Within GGA-PBEsol, the (100) surface of tetragonal Co3Si [I4/mmm, tetragonal] (5.3 Å thick film) is found to have a DOS within ~0.2 eV of EF of 1.402 states/eV per atom, a spin polarisation of the electronic states near the Fermi level of -65.73 % and a maximum spin magnetic moment on a single atom of 1.752 Bohr magnetons. Within GGA-PBEsol, the (110) surface of orthorhombic Co4Ni3Ru [Pmm2, orthorhombic] (4.1 Å thick film) is found to have a DOS within ~0.2 eV of EF of 1.486 states/eV per atom, a spin polarisation of the electronic states near the Fermi level of -36.01 % and a maximum spin magnetic moment on a single atom of 1.832 Bohr magnetons. Within r2SCAN meta-GGA, the (110) surface of tetragonal NbPdTiZn [P4mm, tetragonal] (5.9 Å thick film) is found to have a DOS within ~0.2 eV of EF of 0.837 states/eV per atom. Within r2SCAN meta-GGA, the (010) surface of orthorhombic IrPtSi2Zr2 [Pmn21, orthorhombic] (13.1 Å thick film) is found to have a DOS within ~0.2 eV of EF of 0.544 states/eV per atom. Within MVS, a (101) film of Ca2ScPd3 (about 10 Å thick (on the ordered crystal's own axes)) is found to have a DOS within ~0.2 eV of EF of 0.591 states/eV per atom. The (10-11) surface of rhombohedral Ag2Pt3 [R-3m, rhombohedral] (7.2 Å thick film) was studied in r²SCAN+SOC, where its DOS within ~0.2 eV of EF equals 0.969 states/eV per atom. Within HSE06 hybrid DFT, the (10-10) surface of hexagonal AuIn3Ni2Y3 [P-62m, hexagonal] (6.5 Å thick film) (remark: doubtful) is found to have a DOS within ~0.2 eV of EF of 0.597 states/eV per atom. Within HSE06 hybrid DFT, the (11-20) surface of hexagonal MgSrZn [P-6m2, hexagonal] (4.8 Å thick film) (remark: doubtful) is found to have a DOS within ~0.2 eV of EF of 0.757 states/eV per atom. TaNbMoP3 [Cm] was studied in AM05, where its DOS within ~0.2 eV of EF equals 0.392 states/eV per atom. The (100) surface of tetragonal AlAuCa [P4/nmm, tetragonal] (19.3 Å thick film) was studied in MS-B86bl, where its DOS within ~0.2 eV of EF equals 0.495 states/eV per atom. Within HISS, the (100) surface of tetragonal BaInPdSn2 [I4mm, tetragonal] (4.8 Å thick film) (remark: doubtful) is found to have a DOS within ~0.2 eV of EF of 0.324 states/eV per atom. The (100) surface of orthorhombic Ni3V [Pmmn, orthorhombic] (6.1 Å thick film) was studied in HSE12s, where its DOS within ~0.2 eV of EF equals 0.337 states/eV per atom. hexagonal C2Sc4SeSn [P-6m2, hexagonal] was studied in HSE06 hybrid DFT, where its DOS within ~0.2 eV of EF equals 0.172 states/eV per atom. Within BLYP, rhombohedral AgBPdPt [R3m, rhombohedral] is found to have a DOS within ~0.2 eV of EF of 0.222 states/eV per atom and a mean magnitude of the group velocity on the Fermi surface of 7.451 10⁵ m/s. Within r2SCAN meta-GGA, the (101) surface of TiNbGe [P4/nmm] (9.7 Å film) is found to have a DOS within ~0.2 eV of EF of 0.903 states/eV per atom. A free-standing 2D crystal of orthorhombic TaSe2 (tantalum diselenide) [Cmce, orthorhombic] (2 ML) was studied in r²SCAN+D3(BJ), where its DOS within ~0.2 eV of EF equals 0.776 states/eV per atom.